First-principles data

With LAK on r²SCAN geometries, we obtain for an O atom (bonded to 1 In, 1 Ga and 2 Zn; to 2 In, 1 Ga and 1 Zn without the defect; 3.43 Å from the defect) at an O vacancy (charge +2; the missing O was bonded to 1 In, 1 Ga and 1 Zn; nearest metals Ga at 2.0 Å, Zn at 2.1 Å, In at 2.3 Å, Ga at 2.6 Å and Ga at 3.3 Å) in amorphous InGaZnO4 of low density (5.53 g/cm³) (remark: such values missed their lab check; a learned potential made the glass; includes a lasting rearrangement of the glass; the sign means little, as η is near 1) an electric quadrupole coupling constant C_Q of the O-17 nucleus of 2.49 MHz.